With HISS, we obtain for Ge(Si)-Se(Si) in c-elemental silicon (total spin moment of 1 μB in the +1 charge state and 0 μB in the 0 charge state) (remark: such values missed their lab check) a PL FWHM (0 K, electron capture, initial charge +1) of 0.06 eV and a PL FWHM (0 K, hole capture, initial charge 0) of 0.06 eV.
With HISS, we obtain for Mg(Zn)-N(O) in monoclinic indium gallium zinc oxide [P2/m] (cation-ordered structure, O site coordinated by 2 Ga + 2 Zn, average distance 1.99 Å, total magnetic moment 2 μB for q = +3 and 1 μB for q = +2, metastable configuration for q = +3) (remark: one charge is never the lowest (negative U); the pair isn't bound at some charges; such values missed their lab check) a PL FWHM (0 K, electron capture, initial charge +3) of 0.59 eV.
Calculations on O(N)-V(N) in beta-trisilicon tetranitride (first N site 3-coordinate by Si, mean 1.73 Å, second N site 3-coordinate by Si, mean 1.74 Å, spin-only moments 0 μB (charge +2) and 1 μB (charge +1), charge +1 in a higher-lying local minimum) with r2SCAN (remark: one charge is never the lowest (negative U); the pair isn't bound at some charges; such values missed their lab check) yield a PL FWHM (0 K, electron capture, initial charge +2) of 0.54 eV and a PL FWHM (0 K, hole capture, initial charge +1) of 0.55 eV.
Calculations on Hf(Al)-V(N) in wurtzite aluminium nitride [P63mc] (total spin moment of 2 μB in the 0 charge state and 1 μB in the -1 charge state) with HSE06 (remark: such values missed their lab check) yield a PL FWHM (0 K, hole capture, initial charge -1) of 0.52 eV.
With HISS, we obtain for F(O)-V(O) in α-quartz silicon(IV) oxide (total magnetization (μB): 1 for q = 0, 0 for q = -1, metastable minimum for q = -1) (remark: such values missed their lab check) a PL FWHM (0 K, hole capture, initial charge -1) of 0.68 eV.
Calculations on F(O)-V(Zn) in zincite (zinc monoxide) (total spin moment of 1 μB in the 0 charge state and 0 μB in the -1 charge state) with HSE06 (remark: such values missed their lab check) yield a PL FWHM (0 K, electron capture, initial charge 0) of 0.45 eV.
Calculations on B(C)-Mg(Si) in 4H-carborundum (carbon and silicon sites both quasi-cubic, net magnetic moments of 2 and 1 μB for charge states +1 and 0 respectively, charge state 0 in a metastable configuration) with DD-r2SCAN (remark: one charge is never the lowest (negative U); such values missed their lab check) yield a PL FWHM (0 K, electron capture, initial charge +1) of 0.35 eV and a PL FWHM (0 K, hole capture, initial charge 0) of 0.38 eV.
With HSE06, we obtain for a Pb(Cd) center in zinc-blende cadmium(II) telluride (total spin moment of 0 μB in the +2 charge state and 1 μB in the +1 charge state) (remark: such values missed their lab check) a PL FWHM (0 K, electron capture, initial charge +2) of 0.16 eV.
Calculations on an Ir(Ge) center in tetragonal germanium(IV) oxide (total spin moment of 1 μB in the 0 charge state and 0 μB in the -1 charge state) with HSE06 (remark: such values missed their lab check) yield a PL FWHM (0 K, hole capture, initial charge -1) of 0.58 eV.
With HSE06, we obtain for C(O)-La(Hf) in monoclinic hafnium(IV) oxide [P21/c] (O site in a shell of 3 Hf, mean radius 2.08 Å, charge states +1 and 0 with net moments of 2 μB and 1 μB respectively, the 0 state being metastable) (remark: it has rearranged away from the named sites; one charge is never the lowest (negative U); such values missed their lab check) a PL FWHM (0 K, electron capture, initial charge +1) of 0.46 eV.
Calculations on vanadium (V, which isn't a vacancy) on B's site in BN [F-43m] (net spin 0 μB at charge +2 and 1 μB at charge +1) with r2SCAN (remark: such values missed their lab check) yield a PL FWHM (0 K, electron capture, initial charge +2) of 0.60 eV.
With HSE06, we obtain for a Sb(Hf) center in zircon-type hafnium(IV) silicate (total spin moment of 0 μB in the -3 charge state and 1 μB in the -4 charge state) (remark: one charge is never the lowest (negative U); such values missed their lab check) a PL FWHM (0 K, hole capture, initial charge -4) of 0.57 eV.
Calculations on a Ni(i) center in α-aluminum(III) oxide [R-3c] (total spin moment of 2 μB in the +2 charge state and 1 μB in the +1 charge state) with HSE06 (remark: such values missed their lab check) yield a PL FWHM (0 K, electron capture, initial charge +2) of 0.79 eV and a PL FWHM (0 K, hole capture, initial charge +1) of 0.81 eV.
Calculations on a vacancy of Hf in HfZrO4 [Pc] (net spin 1 μB at charge -1 and 0 μB at charge -2) with HISS (remark: such values missed their lab check) yield a PL FWHM (0 K, electron capture, initial charge -1) of 0.65 eV.
Calculations on Si(C)-V(C) in cubic diamond (carbon) (total spin moment of 1 μB in the -1 charge state and 0 μB in the -2 charge state) with DD-r2SCAN (remark: such values missed their lab check) yield a PL FWHM (0 K, electron capture, initial charge -1) of 0.22 eV and a PL FWHM (0 K, hole capture, initial charge -2) of 0.21 eV.
Calculations on a Cr(Ga) center in CuAu-type InGaAs2 (total spin moment of 3 μB in the 0 charge state and 4 μB in the -1 charge state) with DD-r2SCAN (remark: such values missed their lab check) yield a PL FWHM (0 K, hole capture, initial charge -1) of 0.10 eV.
Calculations on an Ag(Zr) center in monoclinic zirconium(IV) oxide (total spin moment of 1 μB in the -2 charge state and 0 μB in the -3 charge state) with DD-r2SCAN (remark: the host also self-traps holes; such values missed their lab check) yield a PL FWHM (0 K, hole capture, initial charge -3) of 0.43 eV.
Calculations on Ti on W's site in 2H-WSe2 [P63/mmc] (net spin 0 μB at charge 0 and 1 μB at charge -1) with HISS (remark: the spin is unsure; such values missed their lab check) yield a PL FWHM (0 K, electron capture, initial charge 0) of 0.07 eV.
Calculations on an O(As) center in ZB gallium monoarsenide (total spin moment of 0 μB in the +1 charge state and 1 μB in the 0 charge state) with r2SCAN (remark: one charge is never the lowest (negative U); such values missed their lab check) yield a PL FWHM (0 K, hole capture, initial charge 0) of 0.16 eV.
With HISS, we obtain for Sc(Ga)-N(i) in alpha-gallium mononitride (total spin moment of 2 μB in the +1 charge state and 1 μB in the 0 charge state) (remark: such values missed their lab check) a PL FWHM (0 K, electron capture, initial charge +1) of 0.51 eV and a PL FWHM (0 K, hole capture, initial charge 0) of 0.50 eV.
Calculations on a V(Ti) center in tetragonal strontium titanium trioxide (total magnetization (μB): 0 for q = 0, 1 for q = -1, metastable minimum for q = 0) with HSE06 (remark: a lower electronic state was found; one charge is never the lowest (negative U); one charge would lose its carrier to a band; depends on the cell's size; may include a distortion of the host itself; such values missed their lab check) yield a PL FWHM (0 K, electron capture, initial charge 0) of 0.51 eV.
With HSE06, we obtain for a Fe(Ti) center in anatase (titanium(IV) oxide) (total spin moment of 4 μB in the +2 charge state and 3 μB in the +1 charge state) (remark: the same atoms are lower as another defect; the spin is unsure; such values missed their lab check) a PL FWHM (0 K, electron capture, initial charge +2) of 0.58 eV.
With DD-r2SCAN, we obtain for a Cd(Sn) center in rutile tin(IV) oxide (total spin moment of 1 μB in the -1 charge state and 0 μB in the -2 charge state) (remark: such values missed their lab check) a PL FWHM (0 K, electron capture, initial charge -1) of 0.47 eV and a PL FWHM (0 K, hole capture, initial charge -2) of 0.44 eV.
Calculations on a Co(In) center in c-diindium trioxide (In site in a shell of 6 O, mean radius 2.18 Å, charge states +1 and 0 with net moments of 1 μB and 2 μB respectively, the 0 state being metastable) with DD-r2SCAN (remark: a lower electronic state was found; the host also self-traps holes; such values missed their lab check) yield a PL FWHM (0 K, hole capture, initial charge 0) of 0.42 eV.